Simulation summary

Task: estimate the HSE06 result for an O vacancy with an extra NH near the interface between amorphous InGaZnO4 and its amorphous SiO2 overlayer (structural model 2) (0.5 Å into the amorphous InGaZnO4 from interface 1) (remark: one site in one model; includes a wider rearrangement of the stack; a lower structure may be missing; not checked against measurements).
Answer: binding energy E_B w.r.t. an isolated NH radical (E_F = (E_C + E_V)/2 in a-InGaZnO4, positive means bound) 2.61 eV and binding energy relative to an isolated NH radical (positive if bound) with the Fermi level at the conduction band minimum of amorphous InGaZnO4 5.23 eV

Q: What does DD-RSH-CAM give for a Pt-for-C substitution in 4H-SiC (on the 2a site with 4 Si neighbours at a mean 1.89 Å)?
A: The shortest Pt–Si bond length, q = -1 is 2.22 Å and the Pt displacement from the ideal lattice site, charge state -1 is 0.41 Å.

Q: What does a mean-field microkinetic model on RPBE//rev-vdW-DF2 (worse than guessing on published processes) give for thermal ALD of Ir on Ir(111) using sequential pulses of (MeCp)Ir(CHD), NH3 and H2 (doses: 10 Pa for 2 s then 100 Pa for 10 s then 100 Pa for 10 s, with 5 s purges, chd: 1,3-cyclohexadiene) (remark: this model missed its lab check; the model has no sink for the precursor's carbon, so any that stays limits growth; no growth of Ir; that may be false, as this functional puts deposition too far uphill)?
A: The net Ir deposition per ALD cycle at 100 °C is 0.00 atoms/nm², the net Ir deposition per ALD cycle at 200 °C is 0.00 atoms/nm², the net Ir deposition per ALD cycle at 300 °C is 0.00 atoms/nm² and the net Ir deposition per ALD cycle at 400 °C is 0.00 atoms/nm².

Task: estimate the r2SCAN result for P on O's site at the I2 stacking fault on (0001) in ZnO (P63mc) (charge -1).
Answer: phosphorus Bader net charge at the nearest site to the fault plane -0.96 e, distance between phosphorus and its closest atom, for P on the site nearest the fault plane 2.206 Å, phosphorus Bader net charge away from the fault (bulk-like site) -0.99 e and P nearest-neighbour distance far from the fault plane 2.206 Å

Task: estimate the ωB97M-V/SMD//B3LYP-D4 result for the aqueous cleavage of the Si-O bond of Si(CH3)3-OSi(OH)3 (a cluster model of a silylated oxide or low-k film) by NH2OH (by its O) (3 further explicit waters, etchant at 1 mol/L, direct path with no adduct) (remark: this method missed its lab check; the change with temperature is unreliable; a lower path may exist).
Answer: Gibbs free energy barrier at 80 °C (largest rise from the reactants or any preceding minimum) 127.2 kJ/mol and log10 of the per-bond transition state theory rate in s⁻¹ at 80 °C in 1 M etchant -5.9

Q: What does HSE06 on r2SCAN geometries give for a Ga atom (bonded to 4 O; 3.67 Å from the defect) at interstitial H (charge +1; as a hydroxyl; nearest metals Zn at 2.5 Å, Zn at 2.5 Å, Zn at 2.5 Å, Ga at 3.2 Å and Ga at 3.2 Å) in amorphous In-Ga-Zn-O (In:Ga:Zn = 1:2:1) (remark: such values missed their lab check; a learned potential made the glass; the sign means little, as η is near 1)?
A: The ⁷¹Ga quadrupole coupling C_Q (eQV_zz/h) is 13.1 MHz.

Task: estimate the rev-vdW-DF2 on r2SCAN+rVV10 geometries result for single Bi atom on free-standing ML h-BN with an B-rich 5-7 tilt grain boundary (B-B bonds, misorientation 21.8°) (remark: the same calculation in r2SCAN+rVV10 missed its lab check).
Answer: binding strength at the deepest site, measured from the isolated atom (positive if bound) 0.32 eV, E_TS (through-sheet penetration, free atom = 0) 6.84 eV, energy at the most stable site relative to an adatom on the pristine sheet -0.14 eV and energy relative to an adatom on the pristine sheet at the transition state for passing through 7.02 eV

Task: estimate the PBEsol (partly with r2SCAN force constants) + T-matrix and Boltzmann transport result for Si on Al's site in zinc-blende AlP (F-43m) (charge +1, no free-carrier scattering, 1e20 defects/cm³) (remark: the same calculation in r2SCAN missed its lab check on dopants that give free carriers).
Answer: average inverse relaxation time for phonon-defect scattering at 1 THz (mass term only) 7.1e-05 ns⁻¹, average inverse relaxation time for phonon-defect scattering at 1.5 THz (mass term only) 0.00041 ns⁻¹, average inverse relaxation time for phonon-defect scattering at 2 THz (mass term only) 0.0016 ns⁻¹, average inverse relaxation time for phonon-defect scattering at 3 THz (mass term only) 0.020 ns⁻¹, average inverse relaxation time for phonon-defect scattering at 4 THz (mass term only) 0.095 ns⁻¹ and average inverse relaxation time for phonon-defect scattering at 6 THz (mass term only) 0.10 ns⁻¹

Q: What does RPBE-D3//r2SCAN+rVV10 give for TaCl5/a-SiO2 with 4.1 surface OH groups per nm² (coverage 0.69 per nm², intact) (remark: the same calculation in r2SCAN+rVV10 missed its lab check; one small patch, and a learned potential made the glass; the surface is metastable, as it has a lower form)?
A: The E_slab+ads − E_slab − E_ads,free is -0.96 eV.

Q: What does LAK on r2SCAN geometries give for an H atom (of a hydroxyl; nearest O at 1.001 and 1.61 Å; its O has Ga at 1.98 Å (which has 5 O), Ga at 2.04 Å (5 O), In at 2.44 Å (5 O)) at interstitial H (charge -1; as a hydroxyl; nearest metals Ga at 2.4 Å, Ga at 2.5 Å, Ga at 2.5 Å, Ga at 2.8 Å and In at 2.9 Å) in a-In-Ga-O (cation ratio In:Ga = 1:1) (remark: such values missed their lab check, which had only other elements; a learned potential made the glass; it may ionize in a larger cell; metals trap two of the electrons, and in HSE06 such forms are almost never as stable as charge +1; includes a lasting rearrangement of the glass)?
A: The ²H QCC (C_Q) is 0.183 MHz and the quadrupolar asymmetry is 0.04.

Q: What does rev-vdW-DF2 give for oxygen-assisted abstraction Rh(CH2CHCH2)3* + O* → Rh(CH2CHCH2)2(CH2CHCH)* + OH* on Rh(111) precovered with 10.2 O per nm² (1.57 nm² cell)?
A: The breaking C-H bond distance at the TS is 1.34 Å, the H–O distance in the transition state, forming bond is 1.31 Å, the imaginary frequency of the transition state (magnitude, rigid slab) is 1351 cm^-1, the net adsorbate charge at the transition state from Bader analysis is -0.04 e and the zero-point energy correction to the forward activation energy is -0.16 eV.

Task: estimate the DD-RSH-CAM result for a B-for-Ba substitution in tetragonal BaTiO3 (remark: the perfect host is probably unstable at 0 K; this method missed its lab check on levels).
Answer: ZPL for capture of a valence-band hole (initial charge state 0) 3.67 eV, lattice relaxation energy for hole capture by the 0 charge state 1.18 eV, average phonon energy for hole capture in charge state 0 83 meV, lower-bound Huang-Rhys factor for capture of a hole by the defect with charge 0 14.1, classical barrier height E_b for nonradiative h⁺ capture at q = 0 1.32 eV and peak photon energy emitted if hole capture by the 0 charge state is radiative 2.49 eV